First-principles data

## amorphous MoO3 slab with a surface OH density of 4.1 per nm², modeling the native oxide on molybdenum, H2 adsorbed on a full inhibitor layer of butylphosphonic acid (bound by BuPO3H2 + OH* → PC4H10O3* + H2O; 3.4 per nm²), 1.46 nm² supercell, gas pressure 10 Pa
transition-state theory on ωB97M-V//r²SCAN+rVV10 results
remark: r2SCAN+rVV10 missed its lab check on layers' densities and losses; one patch of a glass that a learned potential made; the reference surface relaxed to a lower form
log₁₀ of the equilibrium fractional surface coverage of the undissociated molecule at 250 °C, reactions excluded: -7.5

## amorphous SiO2 with 4.1 × 10¹⁴ F atoms/cm², (1-ethyl-1,4-cyclohexadiene)(ethylbenzene)ruthenium adsorbed, 1.45 nm² supercell, gas pressure 10 Pa
transition-state theory on r²SCAN+rVV10 results
remark: not checked against measurements; crowded by its periodic images; one patch of a glass that a learned potential made; the slab has a lower form
log₁₀ of the equilibrium fractional surface coverage of the undissociated molecule at 250 °C, reactions excluded: -7.1

## clean W(110) surface, bis(tert-butylimido)bis(dimethylamido)molybdenum adsorbed on a full inhibitor layer of butanethiol (bound by BuSH → C4H9S* + ½ H2; 6.1 per nm²), less one molecule per cell,, 1.48 nm² supercell, gas pressure 10 Pa
transition-state theory on r²SCAN+rVV10 results
remark: not checked against measurements; the reference layer relaxed to a lower form; with estimated vibrations
log₁₀ of the equilibrium fractional surface coverage of the undissociated molecule at 250 °C, reactions excluded: -9.3

## clean Ru(0001) surface, bis(acetylacetonato)dicarbonylruthenium adsorbed on a full inhibitor layer of acetic acid (bound by AcOH → C2H3O2* + ½ H2; 7.6 per nm²), less one molecule per cell,, 1.57 nm² supercell, gas pressure 10 Pa
transition-state theory on r²SCAN+rVV10 results
remark: not checked against measurements; with estimated vibrations
log₁₀ of the equilibrium fractional surface coverage of the undissociated molecule at 250 °C, reactions excluded: -6.6

## non-crystalline Si3N4 with 4.3 surface NH2 and 4.3 surface NH per square nanometer, (1,3-cyclohexadiene)(methylcyclopentadienyl)iridium adsorbed, 1.16 nm² supercell, gas pressure 10 Pa
transition-state theory on rev-vdW-DF2//r²SCAN+rVV10 results
remark: not checked against measurements; one patch of a glass that a learned potential made; the slab has a lower form
log₁₀ of the equilibrium fractional surface coverage of the undissociated molecule at 250 °C, reactions excluded: -7.3

## a-InGaZnO4 with an OH site density of 6.9 sites/nm², RuO4 adsorbed, 1.16 nm² supercell, gas pressure 10 Pa
transition-state theory on r²SCAN+rVV10 results
remark: not checked against measurements; one patch of a glass that a learned potential made; the slab has a lower form
log₁₀ of the equilibrium fractional surface coverage of the undissociated molecule at 250 °C, reactions excluded: -4.8

## clean (100)-oriented TiN surface, WOCl4 adsorbed on a full inhibitor layer of aniline (bound by aniline → C6H6N* + ½ H2; 4.5 per nm²), 1.78 nm² supercell, gas pressure 10 Pa
transition-state theory on rev-vdW-DF2//r²SCAN+rVV10 results
remark: not checked against measurements; the adsorbed precursor is ionized, so this holds only at about one per cell; with estimated vibrations
log₁₀ of the equilibrium fractional surface coverage of the undissociated molecule at 400 °C, reactions excluded: -7.9

## amorphous HfO2 with 6.7 OH per nm², diethylzinc adsorbed on a full inhibitor layer of butanethiol (bound by BuSH + OH* → C4H9S* + H2O; 3.3 per nm²), less one molecule per cell,, 1.19 nm² cell, gas at 10 Pa
transition-state theory on optB88-vdW//r²SCAN+rVV10 results
remark: not checked against measurements; one patch of a glass that a learned potential made; with estimated vibrations
log₁₀ of the equilibrium fractional surface coverage of the undissociated molecule at 250 °C, reactions excluded: -6.2

## amorphous Ta2O5 (4.7 OH per nm²) with Mo(NtBu)2(NMe2)2 chemisorbed at a surface O-H site as O-Mo(NtBu)2(NMe2)* after loss of one dimethylamine molecule, H2 adsorbed, 1.27 nm² supercell, gas pressure 10 Pa
transition-state theory on rev-vdW-DF2//r²SCAN+rVV10 results
remark: not checked against measurements; one patch of a glass that a learned potential made; the reference surface relaxed to a lower form; the slab has a lower form
log₁₀ of the equilibrium fractional surface coverage of the undissociated molecule at 250 °C, reactions excluded: -7.9

## clean Pt(111) surface, MoCl5 adsorbed on a full inhibitor layer of butanal (bound by butanal → C4H7O* + ½ H2; 5.4 per nm²), less one molecule per cell,, 1.67 nm² supercell, gas pressure 10 Pa
transition-state theory on r²SCAN+rVV10 results
remark: not checked against measurements; it binds more strongly between the inhibitors; rates may be too high at low temperature; the adsorbed precursor is ionized, so this holds only at about one per cell; the reference layer relaxed to a lower form; with estimated vibrations
log₁₀ of the equilibrium fractional surface coverage of the undissociated molecule at 400 °C, reactions excluded: -5.0

## clean Mo(110) surface, MoO2Cl2 adsorbed on a full inhibitor layer of hexanethiol (bound by HexSH → C6H13S* + ½ H2; 5.9 per nm²), less one molecule per cell,, 1.54 nm² supercell, gas pressure 10 Pa
transition-state theory on r²SCAN+rVV10 results
remark: not checked against measurements; it binds more strongly between the inhibitors; the adsorbed precursor is ionized, so this holds only at about one per cell; the reference layer relaxed to a lower form; with estimated vibrations
log₁₀ of the equilibrium fractional surface coverage of the undissociated molecule at 400 °C, reactions excluded: -6.6

## clean Cu(111) surface, (1-ethyl-1,4-cyclohexadiene)(ethylbenzene)ruthenium adsorbed, 1.48 nm² supercell, gas pressure 10 Pa
transition-state theory on r²SCAN+rVV10 results
log₁₀ of the equilibrium fractional surface coverage of the undissociated molecule at 250 °C, reactions excluded: -1.7

## clean (100)-oriented TiC surface, RuO4 adsorbed, 1.21 nm² supercell, gas pressure 10 Pa
transition-state theory on r²SCAN+rVV10 results
remark: not checked against measurements; a structure isn't fully relaxed
log₁₀ of the equilibrium fractional surface coverage of the undissociated molecule at 250 °C, reactions excluded: 0.0

## amorphous Al2O3 with 7.2 OH per nm², carrying the product of O-H* + RuCpEt(CO)2 → O-RuEt(CO)2* + CpH, H2 adsorbed, 1.11 nm² supercell, gas pressure 10 Pa
transition-state theory on ωB97M-V//r²SCAN+rVV10 results
remark: not checked against measurements; one patch of a glass that a learned potential made; the precursor's own reaction is doubtful; the slab has a lower form
log₁₀ of the equilibrium fractional surface coverage of the undissociated molecule at 250 °C, reactions excluded: -7.5

## non-crystalline RuO2 skin on Ru(0001) carrying 3.8 OH groups per nm² (native oxide of ruthenium, modelled), bis(ethylcyclopentadienyl)ruthenium adsorbed on a full inhibitor layer of acetylacetone (enol) (bound by Hacac + OH* → C5H7O2* + H2O; 2.5 per nm²), less one molecule per cell,, 1.57 nm² supercell, gas pressure 10 Pa
transition-state theory on rev-vdW-DF2//r²SCAN+rVV10 results
remark: not checked against measurements; its electronic state is in doubt; one patch of a glass that a learned potential made; with estimated vibrations
log₁₀ of the equilibrium fractional surface coverage of the undissociated molecule at 250 °C, reactions excluded: -4.5

## wurtzite CoO(0001) with 5.7 bridging OH per nm² (a model of native cobalt oxide), tricarbonyl(cycloheptatriene)molybdenum adsorbed, 1.40 nm² supercell, gas pressure 10 Pa
transition-state theory on r²SCAN+rVV10 results
remark: not checked against measurements; includes a rearrangement of the surface; the adsorbed molecule has a nearly broken bond
log₁₀ of the equilibrium fractional surface coverage of the undissociated molecule at 250 °C, reactions excluded: -1.5

## amorphous WO3 slab with a surface OH density of 4.1 per nm², modeling the native oxide on tungsten, HfCl4 adsorbed on a full inhibitor layer of butylphosphonic acid (bound by BuPO3H2 + OH* → PC4H10O3* + H2O; 1.4 per nm²), less one molecule per cell,, 1.46 nm² supercell, gas pressure 10 Pa
transition-state theory on r²SCAN+rVV10 results
remark: not checked against measurements; one patch of a glass that a learned potential made; with estimated vibrations
log₁₀ of the equilibrium fractional surface coverage of the undissociated molecule at 250 °C, reactions excluded: -2.0